Computed values

AlCu (P4/mmm, #123), (110)-oriented surface, 8.2 Å film by DFT-PBE → N(E) within ~0.2 eV of E_F 0.382 states/eV per atom
IrRu (R-3m, #166), (11-20)-oriented surface, 5.4 Å film by DFT-PBE → N(E) within ~0.2 eV of E_F 1.275 states/eV per atom